| Compound | System | Method | Result |
|---|---|---|---|
| protonolysis reaction MoO<sub>2</sub>(NH<sub>2</sub>)Cl(g) + NH<sub>3</sub>(g) → MoO<sub>2</sub>(NH<sub>2</sub>)<sub>2</sub>(g) + HCl(g) | - | ωB97M-V//ωB97X-D3(BJ) | Eckart tunnelling correction κ for the highest-energy TS at 100 °C 1; Eckart tunnelling correction κ for the highest-energy TS at 200 °C 0.99; Eckart tunnelling correction κ for the highest-energy TS at 300 °C 0.98; Eckart tunnelling correction κ for the highest-energy TS at 400 °C 0.98 |
| formation of Ti(CH<sub>2</sub>)Cl<sub>3</sub> and H<sub>2</sub> from Ti(CH<sub>3</sub>)Cl<sub>3</sub> and a free H atom via gas-phase abstraction | - | ωB97M-V//ωB97X-D3(BJ) | Eckart tunnelling correction κ for the highest-energy TS at 100 °C 4.5; Eckart tunnelling correction κ for the highest-energy TS at 200 °C 2.5; Eckart tunnelling correction κ for the highest-energy TS at 300 °C 1.9; Eckart tunnelling correction κ for the highest-energy TS at 400 °C 1.6 |
| ligand-exchange pathway from RuF5 + GeH4 to RuHF4 + GeH3F in the gas phase | - | ωB97M-V//ωB97X-D3(BJ) | Eckart tunnelling correction κ for the highest-energy TS at 100 °C 1; Eckart tunnelling correction κ for the highest-energy TS at 200 °C 1; Eckart tunnelling correction κ for the highest-energy TS at 300 °C 1; Eckart tunnelling correction κ for the highest-energy TS at 400 °C 1 |
| vapor-phase conversion of IrH(PF<sub>3</sub>)<sub>3</sub> into IrH<sub>2</sub>(CH<sub>3</sub>)(PF<sub>3</sub>)<sub>3</sub> via CH<sub>4</sub> oxidative addition | - | ωB97M-V//ωB97X-D3(BJ) | Eckart tunnelling correction κ for the highest-energy TS at 100 °C 1.8; Eckart tunnelling correction κ for the highest-energy TS at 200 °C 1.4; Eckart tunnelling correction κ for the highest-energy TS at 300 °C 1.3; Eckart tunnelling correction κ for the highest-energy TS at 400 °C 1.2 |
| protonolysis reaction Ta(CH<sub>3</sub>)<sub>3</sub>(OH)Cl(g) + H<sub>2</sub>O(g) → Ta(CH<sub>3</sub>)<sub>3</sub>(OH)<sub>2</sub>(g) + HCl(g) | - | ωB97M-V//ωB97X-D3(BJ) | Eckart tunnelling correction κ for the highest-energy TS at 100 °C 1.3; Eckart tunnelling correction κ for the highest-energy TS at 200 °C 1.2; Eckart tunnelling correction κ for the highest-energy TS at 300 °C 1.1; Eckart tunnelling correction κ for the highest-energy TS at 400 °C 1.1 |
| gas-phase ligand exchange Sn(N(CH3)2)4 + Zn(C2H5)2 → Sn(N(CH3)2)3(C2H5) + Zn(N(CH3)2)(C2H5) | - | ωB97M-V//ωB97X-D3(BJ) | Eckart tunnelling correction κ for the highest-energy TS at 100 °C 1; Eckart tunnelling correction κ for the highest-energy TS at 200 °C 1; Eckart tunnelling correction κ for the highest-energy TS at 300 °C 1; Eckart tunnelling correction κ for the highest-energy TS at 400 °C 1 |
| protolysis reaction InCl<sub>3</sub>(g) + CH<sub>3</sub>C(O)OH(g) → In(CH<sub>3</sub>C(O)O)Cl<sub>2</sub>(g) + HCl(g) | - | ωB97M-V//ωB97X-D3(BJ) | Eckart tunnelling correction κ for the highest-energy TS at 100 °C 1; Eckart tunnelling correction κ for the highest-energy TS at 200 °C 1; Eckart tunnelling correction κ for the highest-energy TS at 300 °C 1; Eckart tunnelling correction κ for the highest-energy TS at 400 °C 1 |
| protonolysis reaction NiCl<sub>2</sub>(g) + HI(g) → NiClI(g) + HCl(g) | - | ωB97M-V//ωB97X-D3(BJ) | Eckart tunnelling correction κ for the highest-energy TS at 100 °C 1; Eckart tunnelling correction κ for the highest-energy TS at 200 °C 1; Eckart tunnelling correction κ for the highest-energy TS at 300 °C 1; Eckart tunnelling correction κ for the highest-energy TS at 400 °C 1 |
| the gas-phase protolysis Pt(CH3)2(cod) + CH3SH → Pt(CH3S)(CH3)(cod) + CH4 | cod: 1,5-cyclooctadiene | ωB97M-V//ωB97X-D3(BJ) | Eckart tunnelling correction κ for the highest-energy TS at 100 °C 3.6; Eckart tunnelling correction κ for the highest-energy TS at 200 °C 2.1; Eckart tunnelling correction κ for the highest-energy TS at 300 °C 1.6; Eckart tunnelling correction κ for the highest-energy TS at 400 °C 1.4 |
| gas-phase protolysis Ni(CH2CHCH2)Cp + PH3 → Ni(PH2)Cp + CH3CHCH2 | - | ωB97M-V//ωB97X-D3(BJ) | Eckart tunnelling correction κ at 100 °C for the highest transition state in the singlet channel 4.6; Eckart tunnelling correction κ at 200 °C for the highest transition state in the singlet channel 2.4; Eckart tunnelling correction κ at 300 °C for the highest transition state in the singlet channel 1.8; Eckart tunnelling correction κ at 400 °C for the highest transition state in the singlet channel 1.5 |
| homogeneous gas-phase reaction in which SiH<sub>2</sub>(CH<sub>2</sub>CH<sub>3</sub>)(N(CH<sub>3</sub>)<sub>2</sub>) exchanges a ligand with Zn(C<sub>2</sub>H<sub>5</sub>)<sub>2</sub> to yield SiH(CH<sub>2</sub>CH<sub>3</sub>)<sub>2</sub>(N(CH<sub>3</sub>)<sub>2</sub>) and ZnH(C<sub>2</sub>H<sub>5</sub>) | - | ωB97M-V//ωB97X-D3(BJ) | Eckart tunnelling correction κ for the highest-energy TS at 100 °C 1; Eckart tunnelling correction κ for the highest-energy TS at 200 °C 1; Eckart tunnelling correction κ for the highest-energy TS at 300 °C 1; Eckart tunnelling correction κ for the highest-energy TS at 400 °C 1 |
| the gas-phase protolysis Si(OCH3)2(OH)2 + H2O → Si(OCH3)(OH)3 + CH3OH | - | ωB97M-V//ωB97X-D3(BJ) | Eckart tunnelling correction κ for the highest-energy TS at 100 °C 1.6; Eckart tunnelling correction κ for the highest-energy TS at 200 °C 1.3; Eckart tunnelling correction κ for the highest-energy TS at 300 °C 1.2; Eckart tunnelling correction κ for the highest-energy TS at 400 °C 1.2 |
| vapor-phase conversion of Mo(CH<sub>2</sub>CHCHCH<sub>2</sub>)<sub>2</sub> into Mo(CH<sub>2</sub>CHCHCH<sub>2</sub>)<sub>2</sub>(SiH<sub>3</sub>)<sub>2</sub> via Si<sub>2</sub>H<sub>6</sub> oxidative addition | - | ωB97M-V//ωB97X-D3(BJ) | κ<sub>Eckart</sub> at 100 °C for the highest TS on the triplet path 1.4; κ<sub>Eckart</sub> at 200 °C for the highest TS on the triplet path 1.2; κ<sub>Eckart</sub> at 300 °C for the highest TS on the triplet path 1.2; κ<sub>Eckart</sub> at 400 °C for the highest TS on the triplet path 1.1 |
| the gas-phase silylation MoO2I2 + SiHCl3 → MoO2(SiCl3)I + HI | - | ωB97M-V//ωB97X-D3(BJ) | Eckart tunnelling correction κ for the highest-energy TS at 100 °C 1.1; Eckart tunnelling correction κ for the highest-energy TS at 200 °C 1; Eckart tunnelling correction κ for the highest-energy TS at 300 °C 1; Eckart tunnelling correction κ for the highest-energy TS at 400 °C 1 |
| vapor-phase conversion of Co(CH<sub>2</sub>CHCH<sub>2</sub>)(CO)<sub>2</sub> into Co(CH<sub>2</sub>CHCH<sub>2</sub>)(C<sub>2</sub>H<sub>5</sub>)I(CO)<sub>2</sub> via CH<sub>3</sub>CH<sub>2</sub>I oxidative addition | - | ωB97M-V//ωB97X-D3(BJ) | Eckart tunnelling correction κ for the highest-energy TS at 100 °C 1.1; Eckart tunnelling correction κ for the highest-energy TS at 200 °C 1.1; Eckart tunnelling correction κ for the highest-energy TS at 300 °C 1; Eckart tunnelling correction κ for the highest-energy TS at 400 °C 1 |
| gas-phase abstraction Al(CH3CH(CH3)O)(CH3)2 + Br → Al(CH3CH(CH3)O)(CH2)(CH3) + HBr | - | ωB97M-V//ωB97X-D3(BJ) | Eckart tunnelling correction κ for the highest-energy TS at 100 °C 1; Eckart tunnelling correction κ for the highest-energy TS at 200 °C 1; Eckart tunnelling correction κ for the highest-energy TS at 300 °C 1; Eckart tunnelling correction κ for the highest-energy TS at 400 °C 1 |
| the gas-phase abstraction Ti(N(CH3)2)2Cl2 + NH2 → Ti(CH3NCH2)(N(CH3)2)Cl2 + NH3 | - | ωB97M-V//ωB97X-D3(BJ) | Eckart tunnelling correction κ for the highest-energy TS at 100 °C 2.4; Eckart tunnelling correction κ for the highest-energy TS at 200 °C 1.8; Eckart tunnelling correction κ for the highest-energy TS at 300 °C 1.5; Eckart tunnelling correction κ for the highest-energy TS at 400 °C 1.3 |
| protonolysis reaction TaH(CH<sub>3</sub>O)<sub>4</sub>(g) + H<sub>2</sub>(g) → TaH<sub>2</sub>(CH<sub>3</sub>O)<sub>3</sub>(g) + CH<sub>3</sub>OH(g) | - | ωB97M-V//ωB97X-D3(BJ) | Eckart tunnelling correction κ for the highest-energy TS at 100 °C 1; Eckart tunnelling correction κ for the highest-energy TS at 200 °C 1; Eckart tunnelling correction κ for the highest-energy TS at 300 °C 1; Eckart tunnelling correction κ for the highest-energy TS at 400 °C 1 |
| the gas-phase abstraction SiH3N(CH3)2 + CF3 → SiH2N(CH3)2 + CHF3 | - | ωB97M-V//ωB97X-D3(BJ) | Eckart tunnelling correction κ for the highest-energy TS at 100 °C 1.5; Eckart tunnelling correction κ for the highest-energy TS at 200 °C 1.3; Eckart tunnelling correction κ for the highest-energy TS at 300 °C 1.2; Eckart tunnelling correction κ for the highest-energy TS at 400 °C 1.1 |
| gas-phase abstraction Mo((CH3)3CN)2Cl2 + H → Mo((CH3)3CN)2Cl + HCl | - | ωB97M-V//ωB97X-D3(BJ) | Eckart tunnelling correction κ for the highest-energy TS at 100 °C 1; Eckart tunnelling correction κ for the highest-energy TS at 200 °C 1; Eckart tunnelling correction κ for the highest-energy TS at 300 °C 1; Eckart tunnelling correction κ for the highest-energy TS at 400 °C 1 |
| gas-phase reaction MoOCl4 + Si(CH3)(OSiH3)3 → Mo(OSi(OSiH3)3)(CH3)Cl4 | second reactant: a molecular model of a methyl; surface modeled: a low-k organosilicate | ωB97M-V//ωB97X-D3(BJ) (ωB97X-V for some structures) | Eckart tunnelling correction κ for the highest-energy TS at 100 °C 1.1; Eckart tunnelling correction κ for the highest-energy TS at 200 °C 1; Eckart tunnelling correction κ for the highest-energy TS at 300 °C 1; Eckart tunnelling correction κ for the highest-energy TS at 400 °C 1 |
| protonolysis reaction SiCl(CH<sub>3</sub>)<sub>3</sub>(g) + HBr(g) → SiBrCl(CH<sub>3</sub>)<sub>2</sub>(g) + CH<sub>4</sub>(g) | - | ωB97M-V//ωB97X-D3(BJ) | Eckart tunnelling correction κ for the highest-energy TS at 100 °C 1.1; Eckart tunnelling correction κ for the highest-energy TS at 200 °C 1; Eckart tunnelling correction κ for the highest-energy TS at 300 °C 1; Eckart tunnelling correction κ for the highest-energy TS at 400 °C 1 |
| gas-phase insertion pathway from SiH(CH<sub>3</sub>)<sub>3</sub> + SiF<sub>2</sub> to CH<sub>3</sub>SiH(CH<sub>3</sub>)SiF<sub>2</sub>CH<sub>3</sub> | - | ωB97M-V//ωB97X-D3(BJ) | Eckart tunnelling correction κ for the highest-energy TS at 100 °C 1.1; Eckart tunnelling correction κ for the highest-energy TS at 200 °C 1.1; Eckart tunnelling correction κ for the highest-energy TS at 300 °C 1; Eckart tunnelling correction κ for the highest-energy TS at 400 °C 1 |
| protonolysis reaction SiH<sub>2</sub>ClNH<sub>2</sub>(g) + NH<sub>3</sub>(g) → SiH<sub>2</sub>(NH<sub>2</sub>)<sub>2</sub>(g) + HCl(g) | - | ωB97M-V//ωB97X-D3(BJ) | Eckart tunnelling correction κ for the highest-energy TS at 100 °C 1; Eckart tunnelling correction κ for the highest-energy TS at 200 °C 1; Eckart tunnelling correction κ for the highest-energy TS at 300 °C 1; Eckart tunnelling correction κ for the highest-energy TS at 400 °C 1 |
| gas-phase ligand exchange between Ir(acac)(CO)2 and AlH(CH3)2 yielding IrH(CO)2 and Al(acac)(CH3)2 | acac: acetylacetonate | ωB97M-V//ωB97X-D3(BJ) | Eckart tunnelling correction κ for the highest-energy TS at 100 °C 1; Eckart tunnelling correction κ for the highest-energy TS at 200 °C 1; Eckart tunnelling correction κ for the highest-energy TS at 300 °C 1; Eckart tunnelling correction κ for the highest-energy TS at 400 °C 1 |
| gas-phase protolysis Nb(N(CH3)2)5 + CH3CH(CH3)OH → Nb(CH3CH(CH3)O)(N(CH3)2)4 + HN(CH3)2 | - | ωB97M-V//ωB97X-D3(BJ) | Eckart tunnelling correction κ for the highest-energy TS at 100 °C 1; Eckart tunnelling correction κ for the highest-energy TS at 200 °C 1; Eckart tunnelling correction κ for the highest-energy TS at 300 °C 1; Eckart tunnelling correction κ for the highest-energy TS at 400 °C 1 |
| gas-phase oxidative addition Ru(C2H5)Cp(CO) + HBr → RuH(C2H5)CpBr(CO) | - | ωB97M-V//ωB97X-D3(BJ) | Eckart tunnelling correction κ for the highest-energy TS at 100 °C 1.3; Eckart tunnelling correction κ for the highest-energy TS at 200 °C 1.2; Eckart tunnelling correction κ for the highest-energy TS at 300 °C 1.1; Eckart tunnelling correction κ for the highest-energy TS at 400 °C 1.1 |
| gas-phase formation of RhH<sub>2</sub>Cl and SiH<sub>3</sub>Cl from RhHCl<sub>2</sub> and SiH<sub>4</sub> via ligand exchange | - | ωB97M-V//ωB97X-D3(BJ) | κ<sub>Eckart</sub> at 100 °C for the highest TS on the triplet path 1.1; κ<sub>Eckart</sub> at 200 °C for the highest TS on the triplet path 1; κ<sub>Eckart</sub> at 300 °C for the highest TS on the triplet path 1; κ<sub>Eckart</sub> at 400 °C for the highest TS on the triplet path 1 |
| the gas-phase insertion Si(CH3)4 + SiCl2 → CH3Si(CH3)2SiCl2CH3 | - | ωB97M-V//ωB97X-D3(BJ) | Eckart tunnelling correction κ for the highest-energy TS at 100 °C 1.1; Eckart tunnelling correction κ for the highest-energy TS at 200 °C 1.1; Eckart tunnelling correction κ for the highest-energy TS at 300 °C 1; Eckart tunnelling correction κ for the highest-energy TS at 400 °C 1 |
| protonolysis reaction Rh(CH<sub>2</sub>CHCH<sub>2</sub>)(CO)<sub>2</sub>(g) + HBr(g) → RhBr(CO)<sub>2</sub>(g) + CH<sub>3</sub>CHCH<sub>2</sub>(g) | - | ωB97M-V//ωB97X-D3(BJ) | Eckart tunnelling correction κ for the highest-energy TS at 100 °C 2.1; Eckart tunnelling correction κ for the highest-energy TS at 200 °C 1.6; Eckart tunnelling correction κ for the highest-energy TS at 300 °C 1.4; Eckart tunnelling correction κ for the highest-energy TS at 400 °C 1.3 |
| the gas-phase protolysis SiH2ClOCH3 + CH3OH → SiH2(OCH3)2 + HCl | - | ωB97M-V//ωB97X-D3(BJ) | Eckart tunnelling correction κ for the highest-energy TS at 100 °C 1; Eckart tunnelling correction κ for the highest-energy TS at 200 °C 1; Eckart tunnelling correction κ for the highest-energy TS at 300 °C 1; Eckart tunnelling correction κ for the highest-energy TS at 400 °C 1 |
| the gas-phase abstraction IrH(PF3)4 + H → Ir(PF3)4 + H2 | - | ωB97M-V//ωB97X-D3(BJ) | Eckart tunnelling correction κ for the highest-energy TS at 100 °C 1.2; Eckart tunnelling correction κ for the highest-energy TS at 200 °C 1.1; Eckart tunnelling correction κ for the highest-energy TS at 300 °C 1.1; Eckart tunnelling correction κ for the highest-energy TS at 400 °C 1.1 |